Computed values

r2SCAN+rVV10 predicts that the reaction OctSH → C8H17S* + H* (by C-H scission; OctSH = 1-octanethiol) on bare Mo(110) (1.54 nm² cell) has a Bader charge of the reacting Mo atom at the transition state of 0.21 e, a Bader charge of the reacting C atom at the transition state of -0.26 e and a Bader charge of the reacting H atom at the transition state of -0.11 e.
r2SCAN+rVV10 gives the reaction O-H* + MoCl5 → O-MoCl4* + HCl at a full inhibitor layer of dichlorodimethylsilane (bound by SiMe2Cl2 + H* → SiC2H6Cl* + HCl; 2.8 per nm²) on a-SiO2 slab with 4.1 surface OH per nm² (1.45 nm² surface unit cell) (remark: one patch of a glass that a learned potential made; the slab has a lower form) a Bader charge of the reacting Mo atom at the transition state of 2.23 e and a Bader charge of the reacting Cl atom at the transition state of -0.57 e.